Simulation summary

* aqueous conversion of [Bi(HO2)2(H2O2)(OH)] (distorted seesaw, singlet, ligand bound by 2 O and 1 OH, protonated at O ×3 and coordinated O) to [Bi(HO2)2(H2O2)(OH)(H2O)] (square pyramidal, singlet, ligand bound by 2 O and 1 OH, protonated at O ×3 and coordinated O), balanced by liquid water; ligand, in any protonation state: peroxide: ωB97M-V/SMD//B3LYP-D4 with no outer waters (remark: not checked against measurements) change in standard Gibbs free energy at 25 °C 13.0 kJ mol⁻¹
* aqueous conversion of [TiO(CH4N2O)(OH)2(H2O)2] (distorted octahedral, singlet, ligand bound by 1 carbonyl O) to [TiO(CH4N2O)(OH)2] (tetrahedral, singlet, ligand bound by 1 carbonyl O), balanced by liquid water; ligand, in any protonation state: urea: r2SCAN-D4/SMD//B3LYP-D4 with no outer waters (remark: not checked against measurements) change in standard Gibbs free energy at 25 °C -2.2 kJ mol⁻¹
* aqueous conversion of [CeCl(H2O)7]³⁺ (square antiprismatic, singlet) to [CeCl(H2O)9]³⁺ (bicapped square antiprismatic, singlet), H₂O(l) used to balance the equation: LC-ωPBE-D3(BJ)/SMD//B3LYP-D4 with no outer waters (remark: not checked against measurements) change in standard Gibbs free energy at 25 °C 50.6 kJ mol⁻¹
* aqueous conversion of [MoO3Cl2(H2O)]²⁻ (distorted octahedral, singlet) to [MoO3Cl2]²⁻ (trigonal bipyramidal, singlet), H₂O(l) used to balance the equation: r2SCAN-D4/SMD//B3LYP-D4 with no outer waters (remark: not checked against measurements) change in standard Gibbs free energy at 25 °C -0.5 kJ mol⁻¹
* aqueous conversion of [Fe(OH)2(H2O)4]⁺ (distorted octahedral, sextet) to [Fe(OH)2(H2O)3]⁺ (trigonal bipyramidal, sextet), H₂O(l) used to balance the equation: PBE0-D3(BJ)/SMD//B3LYP-D4 with no outer waters (remark: not checked against measurements) change in standard Gibbs free energy at 25 °C 2.7 kJ mol⁻¹
* the aqueous conversion of [Mn(OH)3(H2O)3] (octahedral, quintet) to [Mn(OH)3(H2O)2] (square pyramidal, quintet), balanced by liquid water: LC-ωPBE-D3(BJ)/SMD//B3LYP-D4 with no outer waters (remark: not checked against measurements) change in standard Gibbs free energy at 25 °C -6.8 kJ mol⁻¹
* aqueous conversion of [Ag(C2H4NO2)(H2O)3] (distorted seesaw, singlet, ligand bound by 1 amine N) to [Ag(C2H4NO2)(H2O)] (T-shaped, singlet, ligand bound by 1 amine N and 1 carboxyl O), balanced by liquid water; ligand, in any protonation state: glycinate: r2SCAN-D4/SMD//B3LYP-D4 with no outer waters (remark: not checked against measurements) change in standard Gibbs free energy at 25 °C -8.8 kJ mol⁻¹
* aqueous conversion of [Ge(C6H4O2)2(H2O)2] (octahedral, singlet, ligand bound by 4 phenolic O) to [Ge(C6H4O2)(C6H5O2)(OH)(H2O)] (trigonal bipyramidal, singlet, ligand bound by 3 phenolic O, protonated at phenolic O), balanced by liquid water; ligand, in any protonation state: catecholate: LC-ωPBE-D3(BJ)/SMD//B3LYP-D4 with no outer waters (remark: not checked against measurements) change in standard Gibbs free energy at 25 °C 10.3 kJ mol⁻¹